Simulation summary

| crystal | space group | functional | remark | result |
|---|---|---|---|---|
| ZrInBa2O6 | P4/mmm | r2SCAN | - | plasma frequency 1.88 eV; rms Fermi velocity 2.06 ×10⁵ m/s; resistivity times mean free path 30.4 ×10⁻¹⁶ Ω m²; lowest plasma frequency 1.83 eV; highest plasma frequency 1.96 eV; resistivity times mean free path along best axis 28.6 ×10⁻¹⁶ Ω m² |
| SrSnP2O8 | C2/c | r2SCAN | - | mean Bader charge (Sr) 1.73 e; mean Bader charge (Sn) 2.74 e; mean Bader charge (P) 3.89 e; mean Bader charge (O) -1.53 e |
| Fe2GeO5 | Cmcm | r²SCAN+U | - | electrons per atom (filled shells, O 2p) 5.1; band centre from the valence band top (filled shells, O 2p) -2.91 eV |
| AlIn2KCl6 | P-3m1 | r²SCAN+rVV10 | - | mean Bader charge (K) 0.87 e; mean Bader charge (In) 0.80 e; mean Bader charge (Al) 2.47 e; mean Bader charge (Cl) -0.82 e |
| Fe2GaCl8 | Cm | r²SCAN+U+rVV10 | Some of its fitted couplings may be false, so none of these values can be relied on | Curie Weiss temperature 8.5 K |
| Y6SbAs3P2 | C2/m | r2SCAN | - | volume 25.0 Å³ per atom |
| AlAuAg4 | Cmmm | r2SCAN | - | plasma frequency 7.52 eV; rms Fermi velocity 11.6 ×10⁵ m/s; resistivity times mean free path 10.6 ×10⁻¹⁶ Ω m²; lowest plasma frequency 7.06 eV; highest plasma frequency 7.92 eV; resistivity times mean free path along best axis 9.59 ×10⁻¹⁶ Ω m² |
| Au6Pd6Ba | Immm | r2SCAN | - | states at Fermi level with spin-orbit coupling 0.49 per eV per atom |
| MnNa2Br6 | P21/c | r²SCAN+U+rVV10 shifted to the HSE06 gap | - | refractive index at long wavelengths 2.59; electronic permittivity 6.72; refractive index at 589 nm 1.74; birefringence at long wavelengths 0.088; birefringence at 589 nm 0.330; onset of direct absorption at 1 per μm 1.25 eV |
| Zn3TmCs2F12 | R-3m | r2SCAN | - | nearest neighbours (Zn–F) 1.94 Å; nearest neighbours (Tm–F) 2.13 Å; nearest neighbours (Cs–F) 3.24 Å |
| Th5AsS4 | Immm | r2SCAN | - | band centre from the Fermi level (filled shells, As 4p) -3.41 eV; electrons per atom (filled shells, S 3p) 4.3; band centre from the Fermi level (filled shells, S 3p) -5.35 eV |
| PdAgTe4 | C2/m | r²SCAN+rVV10 | - | formation energy -0.17 eV per atom |